Computed values

cubic barium calcium tungstate
functional: HSE
formation enthalpy: -2.85 eV per atom

SSeTa [P3m1, no. 156]
functional: r2SCAN+D4
resistivity scaling figure of merit ρ0 × λ (worst axis): 78.6 10⁻¹⁶ Ω m²
mean in-plane plasma energy ħω_p: 5.35 eV

Br3HS3Zr2 [Cm, no. 8]
functional: HSE
computed VBM–CBM gap: 2.48 eV

Cd2Tm2Zn15 [R-3m, no. 166]
functional: r²SCAN
orientationally averaged coefficient of linear thermal expansion αL at 300 K from fully quasiharmonic r²SCAN calculations: 21.4 ×10⁻⁶ K⁻¹
proportion of the positive part of the thermal expansion coefficient α at 300 K cancelled by phonons with Grüneisen parameter γ < 0, from the r2SCAN functional: 0.0 %
Young's modulus times the square of the r2SCAN mean linear thermal expansion coefficient at 300 K: 49.2 J/(m³ K²)

Cl4LiTl [I-4, no. 82]
functional: r2SCAN+rVV10
computed V(dE_g/dV): 2.07 eV
pressure derivative of the band gap: -164.0 meV per GPa
computed dE_g^dir/d ln V: 2.07 eV

S2SeZr [Pm, no. 6]
functional: HSE06+D3
atomic volume: 20.5 Å3/atom

Ca4Ni7Ge6 [Im-3m]
functional: r²SCAN
maximum local moment m_max: 0.76 μ_B
μ0M: 0.00 T
magnitude of the spin polarisation P at the Fermi energy: 0.0 %
FM stabilisation energy against the most favourable competing order: -34 meV per magnetic atom

CaGePt [I4_1md, no. 109]
functional: r²SCAN
formation enthalpy: -0.96 eV per atom

Ba2F2O3Zr [Imm2, no. 44]
functional: r2SCAN+rVV10
computed min. direct gap: 4.27 eV

AgCu2S4Ta [P-42m, no. 111]
functional: r²SCAN
net spin moment: 0.00 μ_B/atom

AgRbSb4Zn [F222, no. 22]
functional: r2SCAN+rVV10
net spin moment: 0.00 μ_B/atom

CErRe2Si [Cmcm, no. 63]
functional: r²SCAN
atomic volume: 15.3 Å3/atom

CdHgZr [F-43m, no. 216]
functional: HSE
computed VBM–CBM gap: 0.32 eV

Pb3Po4Sn [Pm-3m, no. 221]
functional: HSE
computed VBM–CBM gap: 0.00 eV

CaO6Rh2Sn [C2/m, no. 12], temperature: 300
functional: Boltzmann equation in PET-MAD, on a structure that the potential relaxed and DFT didn't
relative coherence contribution to the lattice thermal conductivity at 300 K (BTE, machine-learned potential): 2 %
MLIP-BTE ratio of four-phonon to total scattering for heat-conducting modes at T = 300 K: 5 %
MLIP-BTE mean free path Λ50 at 50% thermal conductivity accumulation at 300 K: 52.5 nm

Ca4Cl5N [C2/m, no. 12]
functional: r²SCAN
formation enthalpy: -2.34 eV per atom